Within BLYP, the Zr-Ir-Ga compound ZrIrGa2 (#63) (remark: doubtful: it includes the strain energy of another functional's geometry) is found to have a ΔH_f of -0.56 eV/atom.

CeAgSi2 (cerium silver silicide) (#63) was studied in HSE06 (remark: doubtful: it includes the strain energy of another functional's geometry), where its ΔH_f equals -0.74 eV/atom.

Within r²SCAN+rVV10, the Ta-Rh-Ni-Zn compound TaRhNiZn (#119) is found to have a ΔH_f of -0.43 eV/atom.

Within MACE-MPA-0 (machine-learned potential), CaTa3O8 (calcium tantalum oxide) (#8) is found to have a ΔH_f of -3.02 eV/atom.